{"formula": "Pa₂OBr₈", "sg": "No. 71", "xc": "r2SCAN+rVV10", "conduction-band effective mass along a [m_0]": 11}
{"formula": "Sb₂Se₂S", "sg": "No. 160", "xc": "r2SCAN+rVV10 shifted to the HSE06 gap", "refractive index perpendicular to the c axis at 589 nm": 6.10, "real part of the refractive index for E ∥ c at 589 nm": 4.97}
{"formula": "Sr4PtAu3", "sg": "Pmm2", "xc": "DFT (r2SCAN)", "position of the reflectivity dip [nm]": 440, "R at the reflectance dip [%]": 37}
{"formula": "Ir₂LaGeP", "sg": "No. 129", "xc": "DFT (r2SCAN)", "La 5d electron count per atom (filled states)": 2.3, "lanthanum 5d band centre (filled states only, Fermi level at zero) [eV]": -3.20, "La 4f electron count per atom (filled states)": 0.2, "lanthanum 4f band centre (filled states only, Fermi level at zero) [eV]": -2.23, "Ir 5d electron count per atom (filled states)": 7.9, "iridium 5d band centre (filled states only, Fermi level at zero) [eV]": -3.39}
{"formula": "CoCr3(PO4)4", "sg": "Pm", "xc": "r2SCAN+U", "mean Bader charge on cobalt atoms [e]": 1.84, "mean Bader charge on chromium atoms [e]": 1.98, "mean Bader charge on phosphorus atoms [e]": 3.87, "mean Bader charge on oxygen atoms [e]": -1.45}
{"formula": "strontium platinum gold germanide Sr₂Pt₄AuGe₃", "sg": "No. 115", "xc": "DFT (r2SCAN)", "CIELAB lightness": 77, "CIE a*": 5, "b* value": 3, "C*": 5}
{"formula": "thulium cobalt boride TmCo₁₂B₆", "sg": "No. 166", "xc": "DFT (r2SCAN)", "magnetic moment at the thulium sites with 4f moments omitted [μ_B]": -0.09, "magnetic moment at the boron sites with 4f moments omitted [μ_B]": -0.06}
{"formula": "BaHf15O31", "sg": "P1", "xc": "r2SCAN shifted to the HSE06 gap", "n(589 nm) at 35° from the a axis": 2.11, "index of refraction at 589 nm almost perpendicular to the ab-plane": 2.12, "589 nm refractive index along an indicatrix axis inclined at 38° to b": 2.16}